First-principles data

According to MACE-MPA-0 (machine-learned potential), Na2TaNbO6 (R3) has a Debye temperature Θ_D from the average sound velocity of 460.8 K.

According to DFT-r2SCAN, InAl3P2As2 (No. 8) has a Debye temperature Θ_D from the average sound velocity of 400.7 K.

At the PET-OMat-S (machine-learned potential) level, MgCrAlO4 (Imma) (remark: doubtful: it relaxed to a cell whose proportions differ from the given one's by over 8%) shows a Debye temperature Θ_D from the average sound velocity of 658.5 K.

According to DFT-PBEsol, ordered Sc0.5In0.5N (No. 51) has a Debye temperature Θ_D from the average sound velocity of 611.2 K.

According to DFT-r2SCAN, Sc3AsS2 (No. 12) has a Debye temperature Θ_D from the average sound velocity of 487.3 K.

According to DFT-PBEsol, Ba3In2As4 (C2/m) has a Debye temperature Θ_D from the average sound velocity of 181.5 K.

According to DFT-PBEsol, AlVO4 (aluminium vanadate) (No. 12) has a Debye temperature Θ_D from the average sound velocity of 720.0 K.

According to DFT-PBEsol, RbMgBi (No. 129) has a Debye temperature Θ_D from the average sound velocity of 157.8 K.

According to DFT-PBEsol, Ca2Nb2O7 (calcium pyroniobate) (No. 12) has a Debye temperature Θ_D from the average sound velocity of 383.4 K.

According to DFT-PBEsol, TiTaMn (I4mm) has a Debye temperature Θ_D from the average sound velocity of 364.0 K.

At the PET-OMat-S (machine-learned potential) level, Hf3ZrNi4Ga2Bi2 (No. 5) shows a Debye temperature Θ_D from the average sound velocity of 322.0 K.

According to SevenNet-0 (machine-learned potential), Ba2MnSi3 (No. 69) has a Debye temperature Θ_D from the average sound velocity of 244.2 K.